Calculated properties

* trigonal lanthanum lutetium oxide (space group P3m1): MACE-MPA-0+D3(BJ) (machine-learned potential) formation energy from the elements -3.71 eV/atom
* trigonal Pt2Bi2Te5 (space group P-3m1): SevenNet-l3i5 (machine-learned potential) (remark: doubtful: it includes the strain energy of another functional's geometry) formation energy from the elements -0.24 eV/atom
* monoclinic In2Ga3Sb3N8 (space group Pm): LDA (remark: doubtful: it includes the strain energy of another functional's geometry) formation energy from the elements -0.03 eV/atom
* hexagonal Sr2CuS3 (space group P-6): PBE formation energy from the elements -1.10 eV/atom
* In2Al4NSb5 (space group P3m1): PET-OMAD-S (machine-learned potential) formation energy from the elements 0.03 eV/atom
* Fe2CoPd (space group Pmmm): PET-OMat-S (machine-learned potential) formation energy from the elements 0.00 eV/atom
* rhombohedral GeSc2Se2Te2 (space group R3m): r2SCAN (remark: doubtful: it includes the strain energy of another functional's geometry) formation energy from the elements -1.23 eV/atom
* rhombohedral TiMo (space group R-3m): PBE formation energy from the elements 0.18 eV/atom
* trigonal ordered Ga0.5Al0.5As (space group P3m1), P3m1 order with 17% unlike pairs: PBE formation energy from the elements -0.40 eV/atom
* tetragonal ordered Hf0.5Ti0.5C (space group P4/mmm): PBEsol formation energy from the elements -0.91 eV/atom
* rhombohedral AuScSSe (space group R3m): SevenNet-l3i5 (machine-learned potential) (remark: doubtful: it relaxed to a cell whose proportions differ from the given one's by over 8%) formation energy from the elements -0.93 eV/atom
* rhombohedral NbSeTe (space group R3m): PBE+D3(BJ) formation energy from the elements -0.65 eV/atom